DFT results

ThCr2Si2-type Co2BaAs2 by DFT-r2SCAN -> highest magnetic moment on any atom 1.12 Bohr magnetons, saturation magnetization 0.00 T, spin polarization ratio at the Fermi energy (absolute value) 0.00 %, energy of the lowest non-ferromagnetic order relative to the ferromagnetic state -8 meV per magnetic atom
Sn4Cu3CaO12 (space group Im-3, No. 204) by r2SCAN+U+rVV10 -> highest magnetic moment on any atom 0.70 Bohr magnetons, saturation magnetization 0.16 T, energy of the lowest non-ferromagnetic order relative to the ferromagnetic state 1 meV per magnetic atom